Compound  Symmetry  System  Method  Remark  Result
gas-phase reaction SiH3CH3 → CH3 + SiH3  -  -  ωB97M(2)//PBE0-D3(BJ)  not checked against measurements  reaction enthalpy at 298 K 376.8 kJ/mol
the reaction Ti(N(CH3)2)4(g) + 2 SiH3N(CH3)2(g) → TiSi2(s) + 6 CH3NCH2(g) + 6 H2(g)  -  -  CCSD(T) with measured sublimation enthalpies and rev-vdW-DF2's formation energy of the solid  -  reaction enthalpy at 298 K 6.44 eV
one Cr atom on free-standing monolayer 1H-WS2 with two neighbouring empty S columns  -  -  HSE06+rVV10 on r2SCAN+rVV10 geometries  not checked against measurements; a lower path may be missing; assumes that the spin changes freely  barrier to pass through the sheet from where it lands 3.24 eV
clean Ru(0001)  -  reaction SiMe3Cl → SiMe3* + Cl* (SiMe3Cl = chlorotrimethylsilane), slab cell with a surface area of 1.01 nm²  optB88-vdW//r2SCAN+rVV10  r2SCAN+rVV10 missed its lab check on barriers  activation barrier (from the adsorbed state) 0.65 eV; transition-state energy (relative to the separated reactants) -0.11 eV
aqueous conversion of [WO3F(OH)]²⁻ (distorted trigonal bipyramidal, singlet) to [WO2F(OH)3]²⁻ (octahedral, singlet)  -  equation balanced using liquid H2O  LC-ωPBE-D3(BJ)/SMD//B3LYP-D4 with no outer waters  not checked against measurements  standard Gibbs energy change at 25 °C 15.3 kJ/mol
gas-phase electron-impact dissociative ionization e + BFCl2 → BCl2⁺ + F + 2e  -  -  PBE0-D3(BJ)//ωB97X-D3(BJ)  not checked against measurements  thermochemical threshold energy at 0 K 14.35 eV
4H-SiC  P63mc  V on Si's site, 4H polytype, quasi-cubic (k) Si site, charge -1, 2 unpaired electrons, no free-carrier scattering, 1e20 defects/cm³, averaged over directions  HSE06 (partly with r2SCAN force constants) + T-matrix and Boltzmann transport  the same calculation in r2SCAN missed its lab check on dopants that give free carriers; the defect's scattering is probably a little low; leaves out scattering by the defect's spin or reorientation; from a small supercell, whose images affect the defect strongly  lattice thermal conductivity at 200 K 410 W/(m K); lattice thermal conductivity at 400 K 167 W/(m K); lattice thermal conductivity at 600 K 111 W/(m K)
pristine (0001) face of beta-Si3N4  -  band of the N-C stretch of CH3 bonded to N (mixed with the C-C stretch of CH3 bonded to C; skeletal bend at Si bonded to four N; the lower in wavenumber of 2 such; one mode per cell) at the reacting site after the step Hf(NEtMe)4 → Hf(NEtMe)3* + NEtMe*, A_cell = 1.5 nm²  GGA-PBEsol  not checked against measurements; the product may have lower forms  infrared intensity (per cell, field normal to the surface) 9.6 km/mol
isolated system of one neutral argon atom and one neutral nickel atom  -  lowest-energy electronic state found  scalar-relativistic r2SCAN  -  energy of the next electron configuration found above the lowest (2.4 Å apart) 0.16 eV; energy of the next electron configuration found above the lowest (2.6 Å apart) 0.12 eV; energy of the next electron configuration found above the lowest (2.8 Å apart) 0.08 eV
α-cristobalite SiO2(101) with 4.9 Q³ silanols/nm²  -  C atom (bonded to H, 2 C and Sc; C-C 1.41 Å, C-Sc 2.49 Å; one of 10 alike) of intact adsorbed ScCp3, θ = 0.61 nm⁻²  HSE06 ΔSCF on r2SCAN+rVV10 geometries  not checked against measurements; partly dissociated, with a bond stretched by over 18%  core-level C 1s binding-energy shift (relative to C bonded to H, 2 C and Sc in gaseous ScCp3) -0.35 eV
gaseous MoSCl⁺  -  triplet, cation of: chlorosulfidomolybdenum  ωB97X-D3(BJ)  -  Mo-S distance 2.022 Å; Mo-Cl distance 2.183 Å; Cl-Mo-S angle 111 degrees
CrSi2-type HfSn2  -  cell and coordinates from the r²SCAN meta-GGA  PBEsol + Boltzmann transport with a constant relaxation time  the same calculation in r2SCAN missed its lab check on Hall coefficients for a constant mean free path; the mean Hall coefficient's sign depends on the scattering that is assumed  ordinary weak-field Hall coefficient at 295 K (negative if electron-like) (field along a) -1.74 ×10⁻¹⁰ m³/C; ordinary weak-field Hall coefficient at 295 K (negative if electron-like) (field along c) -0.910 ×10⁻¹⁰ m³/C; ordinary weak-field Hall coefficient at 295 K (negative if electron-like) (averaged over directions) -1.46 ×10⁻¹⁰ m³/C